N diffusion along the Σ13 (31-40)[0001] symmetric tilt grain boundary in hcp Ru; RPBE (remark: the same calculation in r2SCAN missed its lab check); energy of substitutional N relative to the lowest-energy N configuration there 0.85 eV; ΔE(N_i) relative to the most stable N state there 0.00 eV
N migration along the Σ9 (114)[1-10] symmetric tilt GB of bcc W; DFT (r2SCAN) (remark: this method missed its lab check); energy of substitutional N relative to the lowest-energy N configuration there 1.25 eV; ΔE(N_i) relative to the most stable N state there 0.00 eV